Crystal & Case & Theory & Remark & Result \\
\hline
splitting of adsorbed Ir(acac)(CO)$_{2}$ into Ir(CH$_{3}$C(O)CC(CH$_{3}$)O)(CO)$_{2}$* and H* on Ir(111) with a preadsorbed Zn density of 15.5 per nm² & 1.61 nm² cell, acac: acetylacetonate & harmonic transition-state theory on rev-vdW-DF2 & this method missed its lab check on clean surfaces' barriers; may be too fast, as any rise to the separated fragments isn't counted & log10 of the forward rate constant in s⁻¹ at 200 °C -15.9; log10 of the forward rate constant in s⁻¹ at 300 °C -11.0; log10 of the forward rate constant in s⁻¹ at 400 °C -7.6; log10 of the reactive sticking probability at 300 °C -21.6 \\
surface reaction SiH$_{3}$Cl* → SiH$_{3}$* + Cl* over NiSi(111) (Ni/Si termination) at an acac coverage of 1.9 per nm² & 1.54 nm² cell, acac: acetylacetonate & harmonic transition-state theory on RPBE//rev-vdW-DF2 & getting through the layer probably has a higher barrier; the reactant is unbound in this method, so this means little & log10 of the forward rate constant in s⁻¹ at 200 °C 6.8; log10 of the forward rate constant in s⁻¹ at 300 °C 7.6; log10 of the forward rate constant in s⁻¹ at 400 °C 8.1 \\
reaction Mo(Cp)* + O* → Mo* + cyclo[CH(O)CHCHCHCH]* on Mo(110) & - & harmonic transition-state theory on r²SCAN+rVV10//rev-vdW-DF2 & the same calculation in rev-vdW-DF2 missed its lab check on barriers; an adsorbate's ring lies on the surface, and has nearly left its metal; the saddle has no imaginary mode on a rigid slab; the saddle is only one stage's, and another may be higher; a lower path, on which other bonds change too, may exist; the barrier may be far too high, as the path may not begin at the reactant's lowest pose; DFT didn't follow the whole path & log10 of the forward rate coefficient in s⁻¹ per surface site at 200 °C, for unit coverages of the reactants -13.7; log10 of the forward rate coefficient in s⁻¹ per surface site at 300 °C, for unit coverages of the reactants -9.2; log10 of the forward rate coefficient in s⁻¹ per surface site at 400 °C, for unit coverages of the reactants -6.1 \\
reaction Ru(Me-amd)2(CO)2* + H* → Ru(Me-amd)(CO)2* + HMe-amd* on Ru(0001) precovered with 5.0 H per nm² & 1.59 nm² cell, HMe-amd: N,N'-dimethylacetamidine, Me-amd: N,N'-dimethylacetamidinate & harmonic transition-state theory on optB88-vdW//rev-vdW-DF2 & the same calculation in rev-vdW-DF2 missed its lab check on clean surfaces' barriers; the barrier may be far too high, as the path may not begin at the reactant's lowest pose; the saddle has no imaginary mode on a rigid slab; the search may have missed a lower arrangement of the layer; the barrier may be too low, as DFT didn't follow the whole path; DFT didn't follow the whole path; may be too fast, as any rise to the separated fragments isn't counted & log10 of the forward rate coefficient in s⁻¹ per surface site at 200 °C, for unit coverages of the reactants -2.5; log10 of the forward rate coefficient in s⁻¹ per surface site at 300 °C, for unit coverages of the reactants 0.5; log10 of the forward rate coefficient in s⁻¹ per surface site at 400 °C, for unit coverages of the reactants 2.6 \\
reaction CH$_{2}$C(O)CHCC* + O* → CHC(O)CHCC* + OH* on the Rh(100) surface & - & harmonic transition-state theory on rev-vdW-DF2 & this method missed its lab check on barriers; the barrier may be too low, as DFT didn't follow the whole path & log10 of the forward rate coefficient in s⁻¹ per surface site at 200 °C, for unit coverages of the reactants -2.0; log10 of the forward rate coefficient in s⁻¹ per surface site at 300 °C, for unit coverages of the reactants 0.4; log10 of the forward rate coefficient in s⁻¹ per surface site at 400 °C, for unit coverages of the reactants 2.2; log10 of the reverse reaction rate per site in s⁻¹ at unit coverages and 300 °C 3.8 \\
surface reaction TiCl$_{4}$* + SiCl$_{3}$* → TiCl$_{3}$* + SiCl$_{4}$* on an Si/Ti-terminated (131) slab of the C54 polymorph of TiSi$_{2}$ (axes a < b < c) & - & harmonic transition-state theory on rev-vdW-DF2 & this method missed its lab check on barriers; further bonds break past the saddle & log10 of the forward rate coefficient in s⁻¹ per surface site at 200 °C, for unit coverages of the reactants -3.3; log10 of the forward rate coefficient in s⁻¹ per surface site at 300 °C, for unit coverages of the reactants -0.5; log10 of the forward rate coefficient in s⁻¹ per surface site at 400 °C, for unit coverages of the reactants 1.5; log10 of the reverse reaction rate per site in s⁻¹ at unit coverages and 300 °C 12.4 \\
SiHN(C(CH$_{3}$)(NCH$_{3}$))(CH$_{3}$)* → Me-amd* + SiH* on the Co/Si-terminated CoSi$_{2}$(110) surface & Me-amd: N,N'-dimethylacetamidinate & harmonic transition-state theory on RPBE//rev-vdW-DF2 & the barrier may be too low, as DFT didn't follow the whole path; an earlier saddle may be higher & log10 of the forward rate constant in s⁻¹ at 200 °C 10.9; log10 of the forward rate constant in s⁻¹ at 300 °C 11.3; log10 of the forward rate constant in s⁻¹ at 400 °C 11.7; log10 of the reverse reaction rate per site in s⁻¹ at unit coverages and 300 °C 2.3 \\
reaction Mo((CH3)3CN)2(N(CH3)2)2* → Mo((CH3)3CN)2(CH3NCH2)(N(CH3)2)* + H* on Si-terminated Mo5Si3(110) & - & harmonic transition-state theory on RPBE//rev-vdW-DF2 & the reactant is unbound in this method, so this means little & log10 of the forward rate constant in s⁻¹ at 200 °C -12.4; log10 of the forward rate constant in s⁻¹ at 300 °C -8.4; log10 of the forward rate constant in s⁻¹ at 400 °C -5.5 \\
reaction Al(N(CH3)2)(EtCp)* → Al(EtCp)* + N(CH3)2* on Al-terminated NiAl(100) & - & harmonic transition-state theory on rev-vdW-DF2 & this method missed its lab check on barriers; an adsorbate's ring lies on the surface, and has nearly left its metal & log10 of the forward rate constant in s⁻¹ at 200 °C 2.5; log10 of the forward rate constant in s⁻¹ at 300 °C 4.5; log10 of the forward rate constant in s⁻¹ at 400 °C 5.8; log10 of the reverse reaction rate per site in s⁻¹ at unit coverages and 300 °C 5.2 \\
Al(N(CH$_{3}$)$_{2}$)3I* ⟶ Al(N(CH$_{3}$)$_{2}$)3* + I* over Al/Cu-terminated η2-CuAl(001) (cell axes b < c < a) & - & harmonic transition-state theory on optB88-vdW//rev-vdW-DF2 & the same calculation in rev-vdW-DF2 missed its lab check on barriers & log10 of the forward rate constant in s⁻¹ at 200 °C 4.7; log10 of the forward rate constant in s⁻¹ at 300 °C 6.3; log10 of the forward rate constant in s⁻¹ at 400 °C 7.5; log10 of the reverse reaction rate per site in s⁻¹ at unit coverages and 300 °C 3.2 \\
the reaction Hf(CH3O)(MeCp)2(CH3)* + H* → Hf(MeCp)2(CH3)* + CH3OH* on Hf/N-terminated HfN(100) & - & harmonic transition-state theory on RPBE//rev-vdW-DF2 & the barrier may be far too high, as the path may not begin at the reactant's lowest pose & log10 of the forward rate coefficient in s⁻¹ per surface site at 200 °C, for unit coverages of the reactants -20.2; log10 of the forward rate coefficient in s⁻¹ per surface site at 300 °C, for unit coverages of the reactants -14.5; log10 of the forward rate coefficient in s⁻¹ per surface site at 400 °C, for unit coverages of the reactants -10.5; log10 of the reverse reaction rate per site in s⁻¹ at unit coverages and 300 °C 2.4 \\
CH$_{3}$O(a) → HCHO(a) + H(a) on Ti$_{5}$Si$_{3}$(0001)-Si/Ti & - & harmonic transition-state theory on r²SCAN+rVV10//rev-vdW-DF2 & the same calculation in rev-vdW-DF2 missed its lab check on barriers; run without spin, with rev-vdW-DF2's change with spin added; the program warned about an electronic state & log10 of the forward rate constant in s⁻¹ at 200 °C 3.8; log10 of the forward rate constant in s⁻¹ at 300 °C 5.2; log10 of the forward rate constant in s⁻¹ at 400 °C 6.2; log10 of the reverse reaction rate per site in s⁻¹ at unit coverages and 300 °C -1.8 \\